DFT results

Ti2WPt3 in P3m1, at 3 GPa; r²SCAN-L; spin polarisation near the Fermi level 0.71 %; max. atomic spin moment ms 0.453 Bohr magnetons
NdZnAl in P-62m; PBEsol; spin polarisation near the Fermi level 69.61 %; max. atomic spin moment ms 3.150 Bohr magnetons
Fe5Co3B8 in Cm; WC; spin polarisation near the Fermi level -53.35 %; max. atomic spin moment ms 1.569 Bohr magnetons
Sm2ZnSi in P4/mmm; HSE06; spin polarisation near the Fermi level 50.04 %; max. atomic spin moment ms 5.859 Bohr magnetons
Fe2Pt in Fd-3m, spins parallel; r2SCAN (remark: doubtful); spin polarisation near the Fermi level -48.90 %
KTlRuF6 in F-43m; LDA; spin polarisation near the Fermi level -100 %; max. atomic spin moment ms 1.436 Bohr magnetons
vanadium dioxide in Cmcm, +2.25% biaxial strain in the (001) plane; r2SCAN; spin polarisation near the Fermi level 99.62 %; max. atomic spin moment ms 1.733 Bohr magnetons
DyInCu3Au in R3m; LDA+U; spin polarisation near the Fermi level -8.10 %; max. atomic spin moment ms 5.031 Bohr magnetons